Simulation summary

tetragonal MgCu2GeSe4 (I-42m), +1.5% uniaxial strain along [001] by HSE06 -> calculated Eg^dir 1.275 eV, ΔE vs. the undeformed cell 0.619 meV per atom, σ_uniaxial (tensile > 0) 0.638 GPa